Ni21B6Sn2 (Fm-3m): theory against experiment

Lattice constant a. Experiment gives 10.59 Å (C6Cr23 type). Calculations give 10.57 Å with GGA-PBE.